First-principles data

With harmonic transition-state theory on rev-vdW-DF2, we obtain for *H2O + *Br → *HBr + *OH on Mo(110) (remark: this method missed its lab check on barriers) a 200 °C forward rate constant per site at unit coverages, log10(k/s⁻¹) of -0.4, a 300 °C forward rate constant per site at unit coverages, log10(k/s⁻¹) of 1.9, a 400 °C forward rate constant per site at unit coverages, log10(k/s⁻¹) of 3.5 and a log10 of the reverse rate coefficient in s⁻¹ per surface site at 300 °C, for unit coverages of the reacting species of 11.3.